First-principles data

## layer of atomic F on the Al/Sc-terminated Al3Sc(111) surface, θ_F = 4.6 atoms/nm²
rev-vdW-DF2 results
remark: this method missed its lab check on pure metals
mean adsorption energy per F atom (F taken from gaseous HF minus ½ H2, negative if exothermic): -1.80 eV

## layer of atomic F on the Si-terminated CoSi2(111) surface, θ_F = 10.1 atoms/nm²
RPBE on rescaled rev-vdW-DF2 geometries results
remark: the same calculation in rev-vdW-DF2 missed its lab check on pure metals; the thin clean slab is slightly more stable with its upper planes slid
mean adsorption energy per F atom (F taken from gaseous HF minus ½ H2, negative if exothermic): -0.94 eV

## layer of atomic F on the Ni/Si-terminated NiSi(111) surface, axes b < a < c, 10.4 F atoms/nm²
r2SCAN+rVV10 on rescaled rev-vdW-DF2 geometries results
remark: the same calculation in rev-vdW-DF2 missed its lab check on pure metals; metastable, as a structure with a displaced host atom lies lower
mean adsorption energy per F atom (F taken from gaseous HF minus ½ H2, negative if exothermic): -1.36 eV

## layer of atomic F on the Si-terminated C54-TiSi2(111) surface, axes a < b < c, 4.4 F atoms/nm²
RPBE on rescaled rev-vdW-DF2 geometries results
remark: the same calculation in rev-vdW-DF2 missed its lab check on pure metals; the clean surface is partly reconstructed; metastable, as a structure with another adatom moved lies lower
mean adsorption energy per F atom (F taken from gaseous HF minus ½ H2, negative if exothermic): -0.96 eV